Calculations on gaseous MoO2(OEt) (name: ethoxodioxomolybdenum) with ωB97X-D3(BJ) yield a shortest central atom–ligand distance d(Mo–O) of 1.681 Å, a longest centre–ligand distance r$_{max}$(Mo–O) of 1.854 Å, a smallest O–Mo–O valence angle of 113 deg and a widest angle at molybdenum between two Mo–O bonds of 120 deg.
Calculations on gaseous MoO3⁺ (doublet, cation of: molybdenum trioxide) with ωB97X-D3(BJ) yield a shortest central atom–ligand distance d(Mo–O) of 1.642 Å, a longest centre–ligand distance r$_{max}$(Mo–O) of 1.846 Å and a θ(O–Mo–O) of 107 deg.
With ωB97X-D3(BJ), we obtain for gaseous MoO2Cl2(AsH3)⁺ (doublet, cation of: (arsine)dichlorodioxomolybdenum) a shortest central atom–ligand distance d(Mo–O) of 1.643 Å, a longest centre–ligand distance r$_{max}$(Mo–O) of 1.714 Å, a Mo–Cl distance (center to ligand) of 2.201 Å, an interatomic distance d(Mo-As) of 3.752 Å, a minimum bond angle θ(As–Mo–Cl) of 119 deg and a largest As–Mo–Cl bond angle of 121 deg.
With ωB97X-D3(BJ), we obtain for gaseous MoO2Cl(OEt)⁻ (doublet, anion of: chloro(ethoxo)dioxomolybdenum) a shortest central atom–ligand distance d(Mo–O) of 1.711 Å, a longest centre–ligand distance r$_{max}$(Mo–O) of 1.946 Å, an interatomic distance d(Mo-Cl) of 2.377 Å, a minimum bond angle θ(Cl–Mo–O) of 92 deg, a largest Cl–Mo–O bond angle of 113 deg and a smallest O–Mo–O valence angle of 109 deg.